DFT results

## La3Y2ScTe6(001) (C2/m), outermost layer half a plane of Sc, subsurface Te
r²SCAN+rVV10 results
tensile surface stress averaged over directions: 0.4 N/m

## Pr2Ti2O5S2(001) (I4/mmm), outermost layer S, subsurface Pr
r²SCAN results
remark: 4f levels left out
tensile surface stress averaged over directions: 1.7 N/m

## Ti4GeC3 MAX phase(10-10), outermost layer Ge (out of Ti2GeC2), subsurface 2 Ti (out of Ti4C2), 2 C (out of Ti2GeC2), Ti2Ge (out of Ti2GeC2), Ti2C2 (out of Ti4C2), Ti2C2 (out of Ti2GeC2) and Ti2GeC2
r²SCAN results
tensile surface stress averaged over directions: 1.8 N/m

## Sc3Te (Cmcm), (010) surface, ending in Te over 2 Sc
r²SCAN results
tensile surface stress averaged over directions: 1.1 N/m

## B11 TiAg(101) (P4/nmm), outermost layer Ag, subsurface Ti
r²SCAN results
tensile surface stress averaged over directions: 1.5 N/m

## NiSi3P4(102) (I-42m), outermost layer NiSi3P4, subsurface NiSi3P4
r²SCAN results
tensile surface stress averaged over directions: 0.9 N/m

## tetragonal InTe (I4/mcm), (101) surface, ending in half a plane of In over Te
r²SCAN+rVV10 results
tensile surface stress averaged over directions: 0.2 N/m

## BaMg4Sn2(100) (P4_2/mnm), outermost layer half a plane of Ba, subsurface Mg
r²SCAN results
tensile surface stress averaged over directions: 0.0 N/m

## SrSn(001) (Cmcm), outermost layer half a plane of SrSn, subsurface SrSn
r²SCAN results
tensile surface stress averaged over directions: 0.9 N/m

## La3Ta2N6 (I4/mmm), (001) surface, ending in N over La
r²SCAN results
tensile surface stress averaged over directions: 1.2 N/m

## SmZnTl(11-24) (P6_3/mmc), outermost layer SmZnTl, subsurface SmZnTl
r²SCAN results
tensile surface stress averaged over directions: 0.5 N/m

## MgPd3Al2 (P4/mmm), (001) surface, ending in half a plane of Mg over Pd
r²SCAN results
tensile surface stress averaged over directions: 0.9 N/m

## CaAu4Si2 (Cmmm), (110) surface, ending in half a plane of Ca over Au
r²SCAN results
tensile surface stress averaged over directions: 1.5 N/m

## B2 RuAl(111), outermost layer half a plane of Ru, subsurface Al
r²SCAN results
tensile surface stress averaged over directions: 1.3 N/m

## ThMg2 (Fd-3m), (110) surface, ending in half a plane of Mg over ThMg
r²SCAN results
tensile surface stress averaged over directions: 0.5 N/m

## A15 Mo3Si (Pm-3n), (100) surface, ending in half a plane of Mo over Mo2Si
r²SCAN results
tensile surface stress averaged over directions: 2.2 N/m